Computed values

formula  case  method  remark  binding energy with an adjacent nickel vacancy, positive when binding is favorable [eV]
Nb at an Ni site in a-Ni50Ta50  average over sites  RPBE on r2SCAN geometries  not checked against measurements; a learned potential made the glass; only 2 sites gave a value; sites were chosen for an easy hop of the host's atom  0.25